1. bare Ru(0001), surface Ru atom (bonded to 9 Ru, and to Al of the adsorbate; level with the adsorbate-free surface's top heavy atom) beside intact adsorbed AlEt3, coverage 0.99 per nm²: r2SCAN on r2SCAN+rVV10 geometries (remark: partly dissociated, with a bond stretched by over 18%) net Bader charge of the ruthenium atom in the ground state -0.39 e, Bader charge on Ru in the core-hole state, including the charge of the hole -0.61 e
2. pristine RuAl(110), surface Ru atom (bonded to H, 6 Al and 4 Ru; level with the adsorbate-free surface's top heavy atom; one of 2 alike) beside reacted SiH3 (split into SiH (on Ru) and 2 × H (on Ru)), coverage 1.00 per nm²: r2SCAN on r2SCAN+rVV10 geometries (remark: other products may be lower) net Bader charge of the ruthenium atom in the ground state -1.65 e, Bader charge on Ru in the core-hole state, including the charge of the hole -1.50 e